## NbAl3 (space group No. 139), Mg_Nb defect
DFT (r2SCAN) results
net Bader charge of magnesium: 1.58 e
local magnetic moment on Mg: 0 Bohr magnetons
relaxation volume: 5.7 Å³
shortest Mg-Al interatomic distance: 2.76 Å